First-principles data

[LDA+SOC] Ga3BN2P2 (P3m1, #156), at 12 GPa: average DOS within approximately ±0.2 eV of the Fermi level = 0.146 states/eV per atom
[SevenNet-0+D3(BJ) (machine-learned potential)] HfZr3S3Se5 (Cm, #8), +4.5% shear strain between [010] and [100]: total energy per atom referenced to zero strain = 1.172 meV per atom, shearing stress = 0.348 GPa